DFT results

HSE06 hybrid DFT run on TiMoRuIr5 (space group Pmm2, No. 25) finished: calculated band gap = 0.00 eV
HSE06 hybrid DFT run on MgZnCo4S8 (space group F-43m, No. 216), biaxially strained by -3% in the (111) plane finished: calculated band gap = 1.48 eV
r2SCAN meta-GGA run on Hf3TiPt6 (space group Amm2), +1% biaxial strain in the (001) plane, other dimensions held finished: calculated band gap = 0.00 eV
r2SCAN+rVV10 run on Nb2Se (space group P4/nmm, No. 129) finished: calculated band gap = 0.00 eV
B3LYP run on Ga4P3Sb (space group I-42m, No. 121) finished: calculated band gap = 1.97 eV
r2SCAN+rVV10 run on Pb3Zn2S5 (space group I4/mmm, No. 139) finished: calculated band gap = 0.87 eV
HSE06 hybrid DFT run on NaTaF6 (space group P42/mcm, No. 132), +2.25% shear, axes [001] and [110] finished: calculated band gap = 8.49 eV
DSH run on H2CdF4 (space group C2/m), at 2.5 GPa finished: calculated band gap = 10.40 eV